compound, symmetry, system, theory, volume per atom [Å3/atom]
SnTiBa2O6, P4/mmm, +1.2% axial strain in the [001] direction, r²SCAN, 13.5